DFT results

orthorhombic antipolar HfO$_2$ (space group No. 61, Pbca) containing magnesium on 3.12% of its cation sites and charge-balancing oxygen vacancies on 1.56% of its O sites (+1% biaxial strain relative to the polar phase's (001) plane, lowest-energy orientation for this phase, one Hf$_{31}$MgO$_{63}$ SQS cell) was studied in HSE06 on r2SCAN+rVV10 geometries (remark: not checked against measurements), where its calculated band gap (counting any defect levels) equals 5.51 eV. An O atom (bonded to 2 In and 1 Ga; to 3 In and 1 Ga without the defect; 2.99 Å from the defect) at interstitial H (charge -1; as a hydroxyl; nearest metals Ga at 2.3 Å, In at 2.5 Å, In at 2.5 Å, In at 2.8 Å and Ga at 2.9 Å) in a-In–Ga–Zn–O with cation ratio In:Ga:Zn = 3:1:1 was studied in HSE06 on r2SCAN geometries (remark: such values missed their lab check; a learned potential made the glass; it may ionize in a larger cell; metals trap two of the electrons, and in HSE06 such forms are almost never as stable as charge +1; includes a lasting rearrangement of the glass), where its ¹⁷O quadrupole coupling constant (C_Q) equals 4.18 MHz. Within a collision-limit estimate on r2SCAN-D4//PBE0-D3(BJ), the gas-phase reaction PtF → Pt + F (remark: not checked against measurements; spin-orbit coupling is treated only roughly; a ground state's spin is unsure; the program warned about an electronic state) is found to have a log10(k∞,max/s⁻¹) at 200 °C of -18.7, a log10(k∞,max/s⁻¹) at 300 °C of -12.8 and a log10(k∞,max/s⁻¹) at 400 °C of -8.6. A V$_\text{Cu}$ center in Al1 Cu1 (C2/m, monoclinic) (cell_angle_beta 125) was studied in PBEsol + transition-state theory with r2SCAN vibrations (remark: the same calculation in r2SCAN missed its lab check on diffusion in compounds), where its base-10 logarithm of the b-axis defect diffusivity in cm²/s at 300 °C equals -13.0. perovskite SrTiO$_3$ with 1 Y substituting for Ti and 1 H interstitial per 8 formula units (most stable configuration found, fully relaxed cell, P1 symmetry) was studied in r2SCAN+rVV10 (remark: not checked against measurements), where its maximum displacement d$_{max}$ of O from its ideal site equals 0.69 angstrom, its average bond length d$_{av}$ of H equals 0.993 angstrom, its shortest nearest-neighbour bond length at H sites equals 0.993 angstrom and its effective coordination number of H equals 1. interstitial H at the coincidence interface of Si-terminated NiSi2(111) with Ta-terminated WC-type TaN(0001) (one solute atom per 0.88 nm², matched at 7:12 surface cells, rotated by 10.9°, TaN strained by -1% and -1%) was studied in RPBE (remark: the same calculation in r2SCAN missed its lab check; an idealized interface, with no sites tried inside the TaN; the conductor would break within itself first), where its solute-induced change in the work of separation per solute atom in the Rice-Wang model, solute on the TaN side after fracture (negative = embrittling) equals -1.08 eV. Interstitial Pd in hexagonal La2O3 (P-3m1) was studied in hybrid DFT (HSE06) (remark: a lower state may be missing; this method missed its lab check on levels), where its no-phonon line energy for electron trapping by the defect in charge state +1 equals 2.69 eV, its d$_{FC}$ (electron capture, initial charge state +1) equals 1.40 eV, its photoluminescence peak energy for radiative recombination of a conduction-band electron with the defect in charge state +1 equals 1.28 eV and its free-to-bound emission linewidth at room temperature (electron capture in charge state +1) equals 0.72 eV. Within r2SCAN+rVV10, TiN(111), with a full layer of O in the places of the next N, after adsorbing 6.5 Cl per nm² (0.93 nm² supercell) (remark: a rebuilt layer, which a real surface needn't reach) is found to have a broken backbonds per supercell of 12.